First-principles data

The 121Sb Mössbauer spectrum of Pt2Sb (C2/m) was studied in DFT-r2SCAN, where its δ(Sb) relative to InSb equals -0.01 mm/s, its eQV_zz(Sb) equals -2.17 mm/s, its principal component of the electric field gradient at the antimony site equals 4.94 ×10²¹ V/m² and its EFG asymmetry parameter η at the Sb site equals 0.10. RuRh$_5$Pd$_2$ (I4/mmm) was studied in DFT-r2SCAN, where its bulk modulus B equals 256 GPa.